The reaction O-H* + VCp2 → O-V(C5H5)* + CpH (first ligand exchange) on α-cristobalite SiO2(101) with 4.9 single silanols per nm² (1.63 nm² cell) was studied in r²SCAN+rVV10, where its zero-point energy correction to the activation energy from the adsorbed state equals -0.15 eV, its zero-point correction to E$_{TS}$, with the separated reactants as the zero of energy equals -0.14 eV and its ZPE(adsorbed state before reaction) − ZPE(separated reactants) equals 0.01 eV.

SiIOC(CH$_3$)(CHC(CH$_3$)(O))* → SiOC(CH$_3$)(CHC(CH$_3$)(O))* + I* on Co/Si-terminated CoSi$_2$(110) was studied in harmonic transition-state theory on RPBE//rev-vdW-DF2 (remark: DFT didn't follow the whole path), where its log10 k$_{fwd}$ (s⁻¹) at 200 °C equals 8.6, its log10 k$_{fwd}$ (s⁻¹) at 300 °C equals 9.3, its log10 k$_{fwd}$ (s⁻¹) at 400 °C equals 9.8 and its log10 of the reverse reaction rate per site in s⁻¹ at unit coverages and 300 °C equals 6.5.